DFT results

| formula | space group | functional | lowest optical-branch frequency at the BZ center (negative for an imaginary mode) [cm⁻¹] |
|---|---|---|---|
| Zn2SiO4 | Cmmm | MACE-MPA-0 (machine-learned potential) | 85.65 |